First-principles data

Compound	System	Functional	Remark	Result
α-cristobalite SiO2(101) with 4.9 Q3 silanols (single Si-OH) per nm²	reaction O-SiH(NMe2)2* + H2O → O-SiH(NMe2)(OH)* + HNMe2 (co-reactant's ligand exchange; following O-H* + SiH(NMe2)3 → O-SiH(NMe2)2* + HNMe2; the grafted Si is bonded to one O of the surface), 1.63 nm² surface cell	transition-state theory on HSE06-D3(BJ)//r2SCAN+rVV10	r2SCAN+rVV10 missed its lab check on barriers; a higher saddle may lie on the way	log10 of the rate coefficient in s⁻¹ for crossing the barrier out of the adsorbed state at 300 °C 3.7; log10 of the rate coefficient in s⁻¹ for crossing the barrier out of the adsorbed state at 400 °C 4.9
otherwise hydrogen-covered silicon (110) surface	reaction GeH4(g) → GeH3* + H* (dissociative adsorption; GeH3 goes to the Si atom and H to the Ge atom) at two bonded surface atoms (bare Si and bare Ge), 1.25 nm² surface cell	transition-state theory on HSE06-D3(BJ)//r2SCAN+rVV10 with a ωB97M-V cluster correction	r2SCAN+rVV10 missed its lab check on barriers; a lower path may exist; one fragment hasn't reached its own site	log10 of the rate coefficient in s⁻¹ for crossing the barrier out of the adsorbed state at 800 °C 9.4; log10 of the rate coefficient in s⁻¹ for crossing the barrier out of the adsorbed state at 1000 °C 9.9
Si(100)-(2×1), with one NH2 and one H on each dimer, and every NH2 on the same side of the row	reaction N-H* + ZrCl4 → N-ZrCl3* + HCl (first ligand exchange), 1.18 nm² cell	transition-state theory on HSE06-D3(BJ)//r2SCAN+rVV10 with a ωB97M-V cluster correction	r2SCAN+rVV10 missed its lab check on barriers; a higher saddle may lie on the way; the products lie above the transition state	common logarithm of the rate coefficient in s⁻¹ for reaction from the adsorbed state at T = 100 °C -5.3; common logarithm of the rate coefficient in s⁻¹ for reaction from the adsorbed state at T = 200 °C -1.6; common logarithm of the rate coefficient in s⁻¹ for reaction from the adsorbed state at T = 300 °C 0.8; common logarithm of the rate coefficient in s⁻¹ for reaction from the adsorbed state at T = 400 °C 2.4